{"formula": "bare Cu(111) vs. amorphous Si₃N₄ (4.3 nm⁻² NH₂, 4.3 nm⁻² NH)", "case": "initial uptake of Si(NCO)4 with no inhibitor, 10 Pa precursor partial pressure", "xc": "transition-state theory on rev-vdW-DF2//r²SCAN+rVV10 (no better than guessing on published processes)", "remark": "this method missed its lab check on sticking probabilities; first steps on ideal surfaces, not a film's selectivity; one patch of a glass that a learned potential made; the limits are for a further step that takes 1 s or no time; the slab has a lower form; this approach missed its lab check on selectivity; uptake on Cu(111) may be too high", "minimum log10 ratio of the uptake rate on Cu(111) to that on Si₃N₄ at 250 °C": -9.2, "minimum log10 ratio of the uptake rate on Cu(111) to that on Si₃N₄ at 350 °C": -9.3, "upper limit of log10(R_Cu(111)/R_Si₃N₄) for uptake at 250 °C": -6.9, "upper limit of log10(R_Cu(111)/R_Si₃N₄) for uptake at 350 °C": -5.4}